DFT (r2SCAN) gives Cu2Zn3Ga in C2/m an ε1 at 633 nm of -6.4 and an imaginary relative permittivity (2nk) at 633 nm of 27.
DFT (r2SCAN) gives FeCoSb4 in P2/m a bulk modulus B of 90 GPa.